- HfO2:(Sr,Ta) in the polar Pca2₁ phase, on 6.25% and 12.5% of cation sites respectively, at zero stress, one Hf26Ta4Sr2O64 SQS realization, spatially uniform switching, roles of polar and spacer layers exchanged: DFT-PBEsol (remark: not checked against measurements) ferroelectric switching barrier 51.6 meV per formula unit, energy offset of the reversed-polarization state from the starting state, without dopant migration 4.2 meV per formula unit, spontaneous polarisation along c, taken as half the switched charge 50.9 μC cm⁻²
- Sc-substituted polar orthorhombic HfO2 with Sc on 12.5% of cation sites and 3.12% of the O sites vacant to compensate it, (001) film, -2% biaxial strain, Hf28Sc4O62 SQS cell, homogeneous polarization switching via the tetragonal phase: r²SCAN+rVV10 (remark: not checked against measurements; the tetragonal structure is distorted) ferroelectric switching barrier 54.7 meV per formula unit, energy offset of the reversed-polarization state from the starting state, without dopant migration 24.8 meV per formula unit, spontaneous polarisation along c, taken as half the switched charge 46.7 μC cm⁻²
- Cd-doped wurtzite ZnS with Cd on 50% of cation sites, zero external stress, single Zn24Cd24S48 SQS cell, lowest-lying free (unconstrained) switching path found, 48-f.u. cell: HSE06 on r²SCAN+rVV10 geometries (remark: not checked against measurements) ferroelectric switching barrier 65.1 meV per formula unit
- Nd-substituted polar orthorhombic ZrO2 with Nd on 6.25% of cation sites and 1.56% of the O sites vacant to compensate it, ε = 0% (biaxial), (111) film, Zr30Nd2O63 SQS supercell, uniform P reversal, oxygen moving across the cation planes via a Pbcm structure: HSE06 on r²SCAN+rVV10 geometries (remark: not checked against measurements) ferroelectric switching barrier 154.7 meV per formula unit